First-principles data

1. FePtSe2 in P-3m1: MACE-MPA-0 (machine-learned potential) second-order elastic constant C11 76.48 GPa, second-order elastic constant C12 62.58 GPa, second-order elastic constant C13 26.71 GPa, second-order elastic constant C33 110.6 GPa, second-order elastic constant C44 -17.44 GPa
2. ordered Mg₀.₂₅Zn₀.₇₅O in Pmm2: rigid-ion Morse (force field) atomic volume 12 Å³/atom
3. AlCoNi in P3m1: DFT (PBEsol) enthalpy of formation -0.1 eV per atom
4. O₂SnZn in P4mm, at 0.5 GPa: r2SCAN+D3(BJ) atomic volume 16 Å³/atom
5. O₄SiTi in P6₃mc, on the lattice of SnSiO4: DFT (LDA) conduction-band effective mass 3.04 m0
6. Si5GeP8 in Cc: HSE06@PBE computed minimum direct energy gap 1.166 eV
7. ordered Sn₁.₅Ge₁.₅As₄ in R3, -1% uniaxial strain along [0001]: DFT (PBE) softest optical mode frequency at q = 0 (negative if unstable) 33.47 cm-1
8. Tl2CdTiTe4 in I-42m: PET-MAD-S 1.6 (machine-learned potential) atomic volume 33 Å³/atom
9. SnSi3C2Ge2 in P3m1: DFT (LDA) electronic density of states near the Fermi level (within about 0.2 eV) 0.189 states/eV per atom
10. In4P3As in R3m: DFT (PBEsol) atomic volume 26 Å³/atom
11. CGePb₂ in Cm, -1% biaxial strain in the (100) plane: DFT (PBEsol) longest center-to-vertex distance in the C coordination polyhedron 2.340 angstrom, strain along the (100) plane normal 0.848 %
12. Hf2Ta3WC6 in C2, +2% uniaxial strain along [100]: SevenNet-l3i5 (machine-learned potential) energy relative to the unstrained structure 4.693 meV per atom, applied uniaxial stress (σ > 0 for tension) 6.533 GPa